DFT results

Q: What does r2SCAN+rVV10 give for H2 adsorbed on amorphous Si3N4 with 4.3 NH2 and 4.3 NH per nm², carrying the product of N-H* + Ru(C6H6)(chd) → N-Ru(C6H6)(chd·H)* (in-plane cell area 1.16 nm²) (remark: one patch of a glass that a learned potential made; the precursor's own reaction is doubtful; the slab has a lower form)?
A: The change in the cell's dipole moment on adsorption (positive if its positive end points outward) is 0.00 e Å, the zero-point correction to the adsorption energy is 0.06 eV and the harmonic entropy of adsorption (250 °C, 1 bar) is -77 J/(mol K).

Task: estimate the HSE06 on r2SCAN geometries result for an In atom (bonded to 5 O; 3.85 Å from the defect) at interstitial H (charge +1; as a hydroxyl; nearest metals Ga at 2.4 Å, Zn at 2.5 Å, In at 2.9 Å, Zn at 2.9 Å and Zn at 3.0 Å) in amorphous InGaZnO4 of low density (5.24 g/cm³) (remark: such values missed their lab check, which had only other elements; a learned potential made the glass; includes a lasting rearrangement of the glass).
Answer: quadrupole coupling C_Q of ¹¹⁵In 205 MHz

Q: What does rev-vdW-DF2 give for the As adatom on freestanding monolayer buckled arsenene (remark: depends on the cell's size; such values missed their lab check)?
A: The transition level above valence band (+1/0) is -0.31 eV, the transition level below conduction band (+1/0) is 1.88 eV, the transition level relative to the vacuum level (+1/0) is -5.80 eV, the transition level above valence band (0/-1) is 1.18 eV, the transition level below conduction band (0/-1) is 0.39 eV and the transition level relative to the vacuum level (0/-1) is -4.31 eV.

Task: estimate the r2SCAN+rVV10 result for rutile TiO2 with 1 Sc for Ti and 1 Cl for O in 8 formula units (lowest arrangement found, stress-free, space group Cm) (remark: not checked against measurements).
Answer: effective coordination number of Sc 6, largest displacement of Sc from its ideal site 0.03 Å, largest displacement of O from its ideal site 0.20 Å and largest displacement of Cl from its ideal site 0.09 Å

Q: What does rev-vdW-DF2//r2SCAN+rVV10 give for the reaction H* + H* → H2(g) (recombinative desorption) at the two atoms of one dimer (Si-H and Si-H) on otherwise Cl-covered Si(001) with a (2×1) reconstruction (in-plane supercell area 2.36 nm²) (remark: not checked against measurements)?
A: The reaction energy (to the separated products) is 2.02 eV, the reaction energy (to the adsorbed products, before desorption) is 1.92 eV and the desorption energy of the gaseous product is 0.09 eV.

Q: What does r2SCAN ΔSCF on r2SCAN+rVV10 geometries give for a Si atom (in C2H6FSi; bonded to F and 2 C, and to Ru of the surface) of reacted SiMe3F (split into C2H6FSi (on Ru) and CH3 (on Ru)) on adsorbate-free Ru(0001) (0.99 nm⁻² coverage) (remark: its lab check passed, but had no case like this; other products may be lower)?
A: The core-level Si 2p3/2 binding energy (from the Fermi level, calibrated to one measured line) is 100.43 eV.

Q: What does collision theory for hard spheres 5 Å across give for the gas-phase ligand exchange Ti(CH3)2Cp2 + AlH3 → TiH(CH3)Cp2 + AlH2(CH3) (remark: not checked against measurements; no saddle was found, and the real rate may be far lower)?
A: The log10 of an upper bound on the rate constant in cm³ molecule⁻¹ s⁻¹ (100 °C, high-pressure limit) is -9.4, the log10 of an upper bound on the rate constant in cm³ molecule⁻¹ s⁻¹ (200 °C, high-pressure limit) is -9.3, the log10 of an upper bound on the rate constant in cm³ molecule⁻¹ s⁻¹ (300 °C, high-pressure limit) is -9.3 and the log10 of an upper bound on the rate constant in cm³ molecule⁻¹ s⁻¹ (400 °C, high-pressure limit) is -9.2.

Q: What does PBEsol give for polar orthorhombic (Pca21) Hf0.5Zr0.5O2 with B on 6.25% of the cation sites and compensating vacancies on 1.56% of the O sites (stress-free, one quasi-random Hf15Zr15B2O63 cell, uniform polarization reversal through the tetragonal structure) (remark: not checked against measurements; the tetragonal structure is distorted)?
A: The switching barrier is 87.8 meV per formula unit, the energy of the reversed state relative to the start, with the dopants left in place is 12.6 meV per formula unit and the spontaneous polarization (half the charge switched along c) is 46.3 μC/cm².

Task: estimate the r2SCAN+rVV10 result for polar orthorhombic (Pca21) ZrO2 with uncompensated vacancies on 1.56% of the O sites ((111) film at +2% biaxial strain, Zr32O63 cell, single domain, axis 1 the long one and 3 along the polarization as counted from fluorite) (remark: not checked against measurements).
Answer: elastic constant C44 81 GPa, elastic constant C55 70 GPa and elastic constant C66 108 GPa

Q: What does optB88-vdW//rev-vdW-DF2 give for the reaction MoCpN(CO)2* → MoN(CO)2* + (Cp)* on Mo(110) (remark: this method puts whole depositions too far uphill)?
A: The reaction energy (each species adsorbed separately) is 0.79 eV.

Q: What does r2SCAN+rVV10 give for the reaction [CO2]H* + RuO4 → [CO2]ORuO2(OH)* at a full inhibitor layer of HCOOH (bound by HCOOH → CHO2* + ½ H2; 5.6 per nm²) on bare TiN(100) surface (in-plane cell area 1.78 nm²) (remark: its electronic state is in doubt)?
A: The Bader charge of the reacting C atom at the transition state is 1.69 e and the Bader charge of the reacting H atom at the transition state is 0.27 e.

Task: estimate the r2SCAN-D4/SMD//B3LYP-D4 with no outer waters result for the reaction [Cu(C2O4)(H2O)4] + C2O4²⁻ ⇌ [Cu(C2O4)2(H2O)]²⁻ + 3 H2O in aqueous solution (ligand, in any protonation state: oxalate) (remark: the same calculation in ωB97M-V/SMD missed its lab check; the method's mean absolute error on like measurements is 8.8 log units).
Answer: log10 of the binding constant at 25 °C 15.0

Task: estimate the optB88-vdW//rev-vdW-DF2 result for the reaction cyclo[CH2CH2CH2CH2CH2]* → cyclo[CH2CH2CH2CH2CH]* + H* on Si-terminated hexagonal MoSi2(10-11) (remark: not checked against measurements).
Answer: reaction energy (each species adsorbed separately) -0.28 eV

Q: What does r2SCAN on r2SCAN+rVV10 geometries give for an M-phase (P21/c) HfO2 (-101) film with 8 layers of metal ions and vacuum on both sides (4 H2O adsorbed on each surface per 35 Å² cell) (remark: the same calculation in r2SCAN+rVV10 missed its lab check)?
A: The surface energy (mean of both faces, relative to the crystal and free H2O at 0 K) is -0.6 J/m² and the energy change from the bare film (per H2O taken up, negative if favorable) is -1.187 eV.

Q: What does scalar-relativistic PBE0 give for an isolated pair of neutral He and Bi atoms (lowest electronic state found, relative to the separate atoms) (remark: not checked against measurements; lacks spin-orbit coupling, which matters here)?
A: The interaction energy (1.2 Å apart) is 13.03 eV, the interaction energy (1.3 Å apart) is 8.908 eV, the interaction energy (1.4 Å apart) is 6.249 eV, the interaction energy (1.5 Å apart) is 4.527 eV, the interaction energy (1.6 Å apart) is 3.410 eV and the interaction energy (1.8 Å apart) is 2.218 eV.

Q: What does HSE06-D3//r2SCAN+rVV10 give for BH3 on clean anatase TiO2(101) (coverage 0.86 × 10¹⁴ cm⁻², molecular state) (remark: not checked against measurements; counts from the monomer, though the vapour can be largely dimers)?
A: The adsorption energy (negative if bound) is -1.66 eV.